crystal & space group & system & method & remark & result & expt. \\
\hline
trigonal InB$_{2}$P$_{3}$ & P3m1 & - & HSE06 & - & density of states within about 0.2 eV of the Fermi energy 0.163 states/eV per atom & - \\
tetragonal TiTaNbAl$_{5}$ & P4/mmm & - & WC & - & density of states within about 0.2 eV of the Fermi energy 0.351 states/eV per atom & - \\
SrNiAuCd & R3m & - & HSE06 & - & density of states within about 0.2 eV of the Fermi energy 0.399 states/eV per atom; average Fermi velocity 7.147 10⁵ m/s & - \\
orthorhombic FeRh & Pmma & - & WC & not the ground state & density of states within about 0.2 eV of the Fermi energy 1.589 states/eV per atom; spin polarization near the Fermi level 38.63 %; largest atomic spin magnetic moment 1.754 Bohr magnetons & FeRh (ordered, Pm-3m): ordered moment = 3.1 μB (for Fe, ferromagnetic phase, approximate) \\
orthorhombic VWIrAu & Pmmm & - & HSE12 & - & density of states within about 0.2 eV of the Fermi energy 0.310 states/eV per atom; average Fermi velocity 6.831 10⁵ m/s & - \\
tetragonal Ca$_{3}$MgCu$_{2}$ & P4/mmm & +1% biaxial strain in the (100) plane, other dimensions held & r2SCAN+D3(BJ) & - & density of states within about 0.2 eV of the Fermi energy 0.785 states/eV per atom; elastic strain energy 1.280 meV per atom; mean biaxial stress (tension positive) 0.783 GPa & - \\
tetragonal MnAgZnIn & P4mm & -1.5% uniaxial strain along [110] & HSE06 & doubtful: it relaxed to a cell whose proportions differ from the given one's by over 8% & density of states within about 0.2 eV of the Fermi energy 0.284 states/eV per atom; spin polarization near the Fermi level -15.42 %; largest atomic spin magnetic moment 4.275 Bohr magnetons; elastic strain energy 1.067 meV per atom; uniaxial normal stress (compression negative) -1.235 GPa & - \\
tetragonal Ru$_{3}$ZnGa$_{2}$ & P4/mmm & - & r2SCAN & - & density of states within about 0.2 eV of the Fermi energy 1.040 states/eV per atom & - \\